DFT results

r2SCAN meta-GGA predicts that NiZn4 (space group Im-3m) has a density of 6.54 g/cm³, an energy above competing phases of 131 meV/atom, a cohesive energy of 2.16 eV/atom and a states at Fermi level of 0.22 per eV per atom.
r2SCAN meta-GGA predicts that Lu15TaW7TcO48 (space group P1) has a density of 9.61 g/cm³, an energy above competing phases of 14 meV/atom, a cohesive energy of 6.99 eV/atom and a states at Fermi level of 0.00 per eV per atom.
r2SCAN meta-GGA gives CuSc23Se24S24 (space group P1) a density of 4.02 g/cm³ and an energy above competing phases of 86 meV/atom.
r2SCAN+rVV10 gives defect chalcopyrite HgIn2Te4 a density of 6.35 g/cm³, an energy above competing phases of -16 meV/atom and a cohesive energy of 2.67 eV/atom. In experiments on it, the density is 6.3 g/cm³ (defect chalcopyrite, structure assignment marked uncertain).
r2SCAN+D4 gives V2O5 (space group P42/m) a density of 3.84 g/cm³ and an energy above competing phases of 68 meV/atom. Experimentally, V2O5 (Pmmn) has a density of 3.35 g/cm³ (298 K).
r2SCAN+rVV10 predicts that InNbMoO7 (space group P21/m) has a density of 5.44 g/cm³, an energy above competing phases of 58 meV/atom and a cohesive energy of 5.85 eV/atom.
r2SCAN+rVV10 predicts that HgZnSi2As4 (space group I-4) has a density of 5.75 g/cm³, an energy above competing phases of 28 meV/atom and a cohesive energy of 3.18 eV/atom.
r2SCAN meta-GGA gives Si2O3 (space group R-3c) a density of 2.27 g/cm³, an energy above competing phases of 133 meV/atom and a cohesive energy of 6.16 eV/atom.
r2SCAN meta-GGA gives CdGaAlGeP4 (space group I-4) a density of 3.94 g/cm³, an energy above competing phases of 34 meV/atom and a cohesive energy of 3.48 eV/atom.
r2SCAN meta-GGA gives La4C5 (space group Pbam) a density of 5.73 g/cm³, an energy above competing phases of 4 meV/atom, a cohesive energy of 6.28 eV/atom and a states at Fermi level of 0.46 per eV per atom.
vdW-DF-cx predicts that BSe (space group P63/mmc) has a density of 4.62 g/cm³ and an energy above competing phases of 28 meV/atom.
r2SCAN+rVV10 predicts that GdSBr (space group Pmmn) has a density of 5.02 g/cm³, an energy above competing phases of 27 meV/atom and a cohesive energy of 5.20 eV/atom. Experiment gives GdSBr (monoclinic, P21/c) a density of 5.62 g/cm³ (X-ray density).